Simulation summary

When a Ga atom (neighbours O at 1.86, 1.92, 1.94 and 1.96 Å; H at 1.65 Å; nearest metal Zn at 2.81 Å; 1.65 Å from the defect) at interstitial H (charge -1; as H on metal; nearest metals Ga at 1.7 Å, Zn at 1.7 Å, Zn at 2.8 Å, Ga at 3.1 Å and Zn at 3.2 Å) in non-crystalline InGaZnO₄ is calculated with r2SCAN (remark: such values missed their lab check; a learned potential made the glass; usually not the lowest form at this charge), the nuclear quadrupole coupling constant C_Q of ⁷¹Ga is 6.5 MHz and the electric field gradient asymmetry parameter is 0.43.